| compound | space group | case | functional | remark | result |
|---|---|---|---|---|---|
| NaCl-type barium selenide | - | K on the Ba site | r2SCAN, against HSE06's band edges | - | acceptor level above the VBM 0.36 eV; min(ET − EV, EC − ET) for the deepest defect level 0.36 eV; acceptor-related photoluminescence band maximum ħω_max 2.09 eV; classical carrier capture barrier ΔEb 2.86 eV |
| calcium thiosilicate | Pnma | Al on the Si site | r2SCAN, against HSE06's band edges | - | acceptor level above the VBM 0.95 eV; min(ET − EV, EC − ET) for the deepest defect level 0.95 eV; acceptor-related photoluminescence band maximum ħω_max 2.42 eV; classical carrier capture barrier ΔEb 1.65 eV |
| Zr2O2SeS | P4/nmm | Y on the Zr site | a hydrogen-like model (on r2SCAN+rVV10's band mass) | a hydrogen-like estimate | acceptor level above the VBM 0.02 eV; min(ET − EV, EC − ET) for the deepest defect level 0.02 eV |
| AlZnNS | Pca2_1 | Be on the Al site | a hydrogen-like model (on r2SCAN's band mass) | a hydrogen-like estimate | acceptor level above the VBM 0.12 eV; min(ET − EV, EC − ET) for the deepest defect level 0.12 eV |
| Be3ZnTe4 | P6_3mc | As on the Te site | r2SCAN, against HSE06's band edges | - | acceptor level above the VBM 0.12 eV; min(ET − EV, EC − ET) for the deepest defect level 0.12 eV |
| ZnLaRbTe3 | Cmcm | Li on the Zn site | r2SCAN, against HSE06's band edges | - | acceptor level above the VBM 0.31 eV; min(ET − EV, EC − ET) for the deepest defect level 0.31 eV; classical carrier capture barrier ΔEb 0.74 eV |
| NbCuNaKOTe3 | P2_1/c | Sb on the Te site | r2SCAN, against HSE06's band edges | - | acceptor level above the VBM 1.24 eV; min(ET − EV, EC − ET) for the deepest defect level 0.74 eV |
| B2SeS | R3m | As on the Se site | r2SCAN+rVV10, against HSE06's band edges | - | acceptor level above the VBM 0.21 eV; min(ET − EV, EC − ET) for the deepest defect level 0.21 eV |
| Be4Se3S | P6_3mc | As on the Se site | r2SCAN, against HSE06's band edges | - | acceptor level above the VBM 1.21 eV; min(ET − EV, EC − ET) for the deepest defect level 1.21 eV; acceptor-related photoluminescence band maximum ħω_max 2.56 eV; classical carrier capture barrier ΔEb 3.79 eV |
| ScZnPO | R-3m | interstitial H | a hydrogen-like model (on r2SCAN's band mass) | a hydrogen-like estimate | acceptor level above the VBM 0.01 eV; min(ET − EV, EC − ET) for the deepest defect level 0.01 eV |
| PbCd3Si2O9 | P21/c | Na on Cd's site | r2SCAN, against HSE06's band edges | - | acceptor level above the VBM 1.20 eV; min(ET − EV, EC − ET) for the deepest defect level 1.13 eV |
| AgNaF2 | R-3m | Cd on the Ag site | r2SCAN, against HSE06's band edges | - | acceptor level above the VBM 3.37 eV |
| CdZn2O3 | R3m | Li on Zn's site | a hydrogen-like model (on r2SCAN+rVV10's band mass) | a hydrogen-like estimate | acceptor level above the VBM 0.18 eV; min(ET − EV, EC − ET) for the deepest defect level 0.18 eV |